First-principles data

* amorphous phase of Al2O3, reaction Al-O + NH3 → Al-NH2 + H-O of one molecule with one Al-O bond, at one 1.91 Å bond picked as typical, with the attacked Al bonded to 5 O, and the leaving O to 4 Al at angles of 91°, 92° and 156° to the bond: r²SCAN on r²SCAN+rVV10 geometries (remark: barely checked against measurements; a learned potential made the glass; other bonds change too; probably about 0.2 eV too low, to judge by coupled cluster on molecules; the search is unsure in glasses with a metal; the attacked bond doesn't fully break) transition state energy ETS (referenced to the free gas and pristine glass) 2.65 eV
* bare Mo(110), reaction MoO2(acac)2 → MoO(acac)2* + O* (MoO2(acac)2 = bis(acetylacetonato)dioxomolybdenum) at a full inhibitor layer of acetylacetone (enol) (bound by Hacac → C5H7O2* + ½ H2; 3.3 per nm²), 1.54 nm² cell: rev-vdW-DF2//r²SCAN+rVV10 (remark: not checked against measurements; from a constrained structure, not a true saddle; the inhibitors move aside, over an unknown barrier; the top may be a constrained point on the way into the layer) transition-state energy relative to the separated reactants 0.49 eV, shift of the transition-state energy by the inhibitor, inhibited less uninhibited surface, each at its best site 6.19 eV
* OH-covered wurtzite ZnO(0001) with 5.6 bridging OH groups per nm², reaction O-H* + SiH2Cl2 → O-SiH2Cl* + HCl (first ligand exchange), 1.08 nm² cell: RPBE//r²SCAN+rVV10 (remark: r2SCAN+rVV10 missed its lab check on barriers; the polar slab has an unscreened field; the products lie above the transition state; the saddle covers only part of the step) transition-state energy relative to the separated reactants -0.11 eV
* amorphous SiO2 with 4.1×10¹⁴ OH/cm², reaction [C5H13O2Si]* + Ru(chd)(CO)3 → [C5H13O2Si]Ru(chd)(CO)2* + CO (Ru(chd)(CO)3 = tricarbonyl(1,3-cyclohexadiene)ruthenium) at a full inhibitor layer of trimethoxy(propyl)silane (bound by Si(nPr)(OMe)3 + H* → SiC5H13O2* + CH4O; 2.8 per nm²), 1.45 nm² cell: HSE06-D3(BJ)//r²SCAN+rVV10 (remark: not checked against measurements; an unconfirmed saddle; one patch of a glass that a learned potential made; the slab has a lower form) transition-state energy relative to the separated reactants 1.45 eV, activation energy from the adsorbed state 2.05 eV